First-principles data

With rev-vdW-DF2, we obtain for dissociation of adsorbed CH$_3$CHCH$_2$N(CH$_3$)CH$_3$ into CH$_3$CHCHN(CH$_3$)CH$_3$* and H* on Al-terminated Ni$_2$Al$_3$(10$\bar{1}$1) (remark: not checked against measurements) a ΔE of reaction with adsorbates at infinite separation of -0.09 eV. With optB88-vdW//rev-vdW-DF2, we obtain for the reaction cyclo[C(CH3)CH2CH2CH2CH2]* → cyclo[C(CH3)CH2CH2CH2CH]* + H* on Hf/N-terminated HfN(100) (remark: not checked against measurements) a ΔE of reaction with adsorbates at infinite separation of 0.10 eV. Calculations on cyclo[CH(O)CHCHCHCH]* → cyclo[CCHCH(O)CHCH]* + H* on Ir(100) with rev-vdW-DF2 (remark: not checked against measurements) yield a ΔE of reaction with adsorbates at infinite separation of 0.30 eV. Calculations on the reaction CH2C(CH2)NH* → CH2C(CH2)N* + H* on Ni/Si-terminated NiSi(010) (axes b < a < c) with optB88-vdW//rev-vdW-DF2 (remark: not checked against measurements) yield a ΔE of reaction with adsorbates at infinite separation of 0.03 eV. Calculations on the ligand transfer F* + Hacac → acac* + HF, which hands acac to a top Li atom (originally bonded to 5 F) on LiF surface with (100) orientation (1.18 nm² slab cell) with RPBE//r2SCAN+rVV10 (remark: not checked against measurements; other bonds change too; the ligand ends on another atom) yield a reaction energy ΔE = E(separated products) − E(separated reactants) of 1.39 eV. Calculations on the etch step (*N)SiF3 + Cl(g) → *N• + SiClF3(g) (Cl• breaking the last Si-N back bond, from the Si side; once the site has reacted with 2 HF) on β-Si$_3$N$_4$(0001) surface terminated with 6.0 F and 6.0 NH per nm² (1.50 nm² slab cell) with HSE06-D3(BJ)//r2SCAN+rVV10 with a CCSD(T) cluster correction (remark: not checked against measurements; without the halogen atom's spin-orbit coupling) yield a reaction energy ΔE = E(separated products) − E(separated reactants) of 0.42 eV and an energy of the adsorbed product state with respect to the separated reactants of 0.05 eV. With RPBE//r2SCAN+rVV10, we obtain for the etch step CCl4(g) → CCl (on 3 Ta) + 3 Cl (each on 3 Ta) (CCl4 breaking its C-Cl bond) on adsorbate-free θ-phase TaN(0001) ending in Ta (0.89 nm² slab cell) (remark: not checked against measurements; its electronic state is in doubt; the surface is metastable, as it has a lower form) an energy of reaction, separated reactants to product of -9.09 eV. With r2SCAN on r2SCAN+rVV10 geometries, we obtain for the reaction Si-C + CH3OH → Si-OCH3 + H-C of one molecule with one Si-C bond in amorphous silicon oxycarbide with 9% C and no H (modelled as Si42C10O64) (at one 1.93 Å bond picked as typical, with the attacked Si bonded to 2 O and 2 C, and the leaving C to 4 Si at angles of 109°, 113° and 117° to the bond) (remark: the same calculation in r2SCAN+rVV10 missed its lab check on reaction energies; the glass is a bond-switching model; other bonds change too) a ΔE$_r$ with respect to the isolated gas molecule and the empty glass host (exothermic if < 0) of -0.09 eV. With ωB97M-V//r2SCAN+rVV10, we obtain for the reaction Ga(CH3)3(g) → Ga(CH3)2* + CH3* (dissociative adsorption; Ga(CH3)2 goes to the N atom and CH3 to the Al atom) at two top atoms that face each other across a trough (bare Al and bare N) on clean AlN(10-10) (1.23 nm² cell) (remark: not checked against measurements) a product energy referenced to the separated reactants of -2.55 eV. Calculations on the reaction Al(CH3CH(CH2)CH3)2(dmap)* → Al(CH3CH(CH2)CH3)(dmap)* + CH3CH(CH2)CH3* on Al/Cu-terminated θ-CuAl2(101) (dmap: 1-dimethylamino-2-propoxide) with optB88-vdW//rev-vdW-DF2 (remark: this method puts whole depositions too far uphill) yield a ΔE of reaction with adsorbates at infinite separation of -0.31 eV. With rev-vdW-DF2, we obtain for CH$_3$CH$_2$I* → CH$_3$CHI* + H*, Ru(0001), 3.1 Me-amd nm⁻² precoverage (1.59 nm² cell, Me-amd: N,N'-dimethylacetamidinate) (remark: not checked against measurements) a ΔE of reaction with adsorbates at infinite separation of 1.41 eV. Calculations on the etch step (*C)SiH3 → *CH + SiH2(g) (SiH2 leaving; once the site has reacted with 2 H2) on 4H-SiC(0001) slab whose top-layer Si atoms are each capped with a single H (A$_{cell}$ = 0.98 nm²) with r2SCAN+rVV10 (remark: this method missed its lab check on desorption; may include the relief of strain in an etched pit; on the hexagonally stacked one of this polytype's two terraces) yield a reaction energy ΔE with the products at infinite separation of 1.46 eV. With rev-vdW-DF2, we obtain for the reaction CH3NCH2* → CH3NCH* + H* on Si-terminated Mo5Si3(110) (remark: not checked against measurements) a ΔE of reaction with adsorbates at infinite separation of 0.13 eV. Calculations on the reaction Cu(hfac)* → Cu* + hfac* on Al/Cu-terminated η2-CuAl(001) (axes b < c < a) (hfac: hexafluoroacetylacetonate) with optB88-vdW//rev-vdW-DF2 (remark: this method puts whole depositions too far uphill) yield a ΔE of reaction with adsorbates at infinite separation of 0.05 eV. With r2SCAN+rVV10//rev-vdW-DF2, we obtain for the dissociation of adsorbed AlCl3F into adsorbed AlCl3 and F on the Al/Ru-terminated RuAl(110) surface (remark: this method puts whole depositions too far uphill; the slab's lower magnetic state isn't used) a ΔE of reaction with adsorbates at infinite separation of 0.25 eV. With optB88-vdW//rev-vdW-DF2, we obtain for dissociation of adsorbed CH$_2$CHNH$_2$ into CHCHNH$_2$* and H* on Al-terminated NiAl(100) (remark: not checked against measurements) a ΔE of reaction with adsorbates at infinite separation of -0.27 eV.